According to PBEsol, Cu2HfRh4Zr5 [I4mm] (+4.5% equibiaxial strain in (110), other strain components zero) has a density of states within about 0.4 eV of the Fermi level of 0.925 states/eV per atom, an energy relative to the unstrained cell of 65.39 meV/atom and a mean in-plane stress, positive in tension of 12.40 GPa. At the PBEsol level, GeMo2Si3 [P4/mmm] shows a density of states within about 0.4 eV of the Fermi level of 0.152 states/eV per atom, a shear modulus (Hill average) of 178.0 GPa, a Young's modulus (Hill average) of 416.0 GPa, an elastic constant C11 of 449.9 GPa, an elastic constant C12 of 64.90 GPa and an elastic constant C13 of 93.72 GPa. According to r2SCAN+D3(BJ)-ATM, Zr2TeSe [Imma] has a density of states within about 0.4 eV of the Fermi level of 0.564 states/eV per atom and an energy of mixing from ZrTe and ZrSe in the P4/nmm structure of 25.04 meV/atom. At the LDA level, Bi3La3SeTe2Y3 [Cm] shows a density of states within about 0.4 eV of the Fermi level of 0.505 states/eV per atom. At the r2SCAN+SOC level, HfTi3N2 [Imma] shows a density of states within about 0.4 eV of the Fermi level of 0.456 states/eV per atom and an energy of mixing from Ti2N and Hf2N in the P42/mnm structure of 25.68 meV/atom. According to r2SCAN+rVV10, AlB2-type B2Mn (under +2.25% shear between [0001] and [11-20]) has a density of states within about 0.4 eV of the Fermi level of 0.144 states/eV per atom and a largest spin moment on one atom of 3.032 μB. Measurements on unstrained B2Mn (P6/mmm) find an ordered moment of 2.6 μB (for Mn, 77 K). According to r²SCAN, Zr3Nb5Pd2 [Amm2] has a density of states within about 0.4 eV of the Fermi level of 1.133 states/eV per atom and a highest zone-centre vibration of the computed cell of 214.8 cm⁻¹. At the WC level, HfTi2C3 [P-3m1] (at 15 GPa) shows a density of states within about 0.4 eV of the Fermi level of 0.127 states/eV per atom. According to WC, IrRh2Ti [P4/mmm] has a density of states within about 0.4 eV of the Fermi level of 0.848 states/eV per atom. At the HSE06 level, GaLaPd [Imm2] shows a density of states within about 0.4 eV of the Fermi level of 0.524 states/eV per atom. At the LAK level, NbSe2Sn [P-6m2] shows a density of states within about 0.4 eV of the Fermi level of 0.410 states/eV per atom. According to PBEsol, Rh3Ti [R-3m] has a density of states within about 0.4 eV of the Fermi level of 0.890 states/eV per atom. According to PBEsol, SnMo3S2Se6 [P3m1] has a density of states within about 0.4 eV of the Fermi level of 0.187 states/eV per atom. According to HSE06, GeSi3TiZr [C2] has a density of states within about 0.4 eV of the Fermi level of 0.277 states/eV per atom and a highest zone-centre vibration of the computed cell of 404.1 cm⁻¹. At the r²SCAN level, Pt4Ag6LiAu [I4/mmm] (remark: doubtful) shows a density of states within about 0.4 eV of the Fermi level of 0.412 states/eV per atom. At the PBEsol level, AgCo4 [Immm] shows a density of states within about 0.4 eV of the Fermi level of 1.038 states/eV per atom, a spin polarisation near the Fermi level of -66.23 %, a highest zone-centre vibration of the computed cell of 288.7 cm⁻¹ and a largest spin moment on one atom of 1.701 μB. At the r²SCAN level, Cd5Ni4Pd2Zn [I4/mmm] shows a density of states within about 0.4 eV of the Fermi level of 0.406 states/eV per atom, a highest zone-centre vibration of the computed cell of 229.5 cm⁻¹ and an energy of mixing from PdNi2Zn3 and PdNi2Cd3 in the P4/mmm structure of 10.70 meV/atom. According to TM, Al7InPd4 [P-43m] has a density of states within about 0.4 eV of the Fermi level of 0.405 states/eV per atom and an energy of mixing from PdAl2 and PdIn2 in the Fm-3m structure of 22.00 meV/atom. At the MS1 level, Hg3PtSn8 [Pm-3m] (remark: doubtful) shows a density of states within about 0.4 eV of the Fermi level of 0.532 states/eV per atom. At the HSE06 level, V10InGa [C2/m] shows a density of states within about 0.4 eV of the Fermi level of 0.547 states/eV per atom. According to PBEsol, Hf3MoN6W2 [R32] has a density of states within about 0.4 eV of the Fermi level of 0.412 states/eV per atom and a highest zone-centre vibration of the computed cell of 640.9 cm⁻¹. At the r2SCAN+rVV10 level, Cu3Nb2Ni3Ru3Ta [P-1] shows a density of states within about 0.4 eV of the Fermi level of 0.363 states/eV per atom and an energy of mixing from NbRuNiCu and TaRuNiCu in the Pmmm structure of 0.110 meV/atom. According to PBEsol, N2NbV [Pmm2] (1/1 superlattice) has a density of states within about 0.4 eV of the Fermi level of 0.189 states/eV per atom, a shear modulus (Hill average) of 242.1 GPa, a Young's modulus (Hill average) of 586.6 GPa, a resistivity times mean free path, ρλ (mean over directions) of 51.98 10⁻¹⁶ Ω m², a Poisson's ratio (Hill average) of 0.211 and a longitudinal speed of sound in a polycrystal of 9.409 km/s. According to HSE06, SSe7V2W2 [P3m1] has a density of states within about 0.4 eV of the Fermi level of 0.072 states/eV per atom, a spin polarisation near the Fermi level of 34.76 % and a largest spin moment on one atom of 1.235 μB.